Computed values

Compound  Case  Functional  Remark  Highest occupied energy level in the top half of the slab with respect to vacuum [eV]  Lowest empty level of the top half of the slab, measured from vacuum [eV]
reconstructed α-cristobalite SiO2(101) bearing NH2, after adsorption of 1.2 HCl/nm²  1.63 nm² cell  r²SCAN+rVV10  the surface is metastable, as it has a lower form  -5.89  -1.23
GaN(0001) with 1.9 × 10¹⁴ HF/cm² adsorbed on an initial termination of 75% Ga–NH2 and 25% Ga–NH3  1.05 nm² cell  r²SCAN+rVV10  the polar slab has an unscreened field  -4.99  -1.50
initially bare Cu2O(111), after adsorbing 7.3 HBr per nm²  1.24 nm² cell  HSE06//r²SCAN+rVV10  a rebuilt layer, which a real surface needn't reach  -6.17  -3.62
initially clean monoclinic WO3(001) with 0.9 × 10¹⁴ O atoms per cm² replaced, each by 2 F atoms  1.08 nm² cell  r²SCAN+rVV10  -  -8.52  -6.94
H/β-Si3N4(0001) (reconstructed, no other adsorbates, H coverage 2.7 nm⁻²)  1.50 nm² cell  HSE06//r²SCAN+rVV10  -  -6.37  -2.27
F-substituted rutile GeO2(110) (initially bare, 5.6 O/nm² replaced, 2 F per O)  1.07 nm² cell  r²SCAN+rVV10  sensitive to the slab's thickness  -9.74  -6.49
Cl-substituted SrO-terminated tetragonal SrTiO3(001), initially bare, with 0.8 O per nm² each swapped for 2 Cl  1.21 nm² cell  r²SCAN+rVV10  -  -5.65  -3.15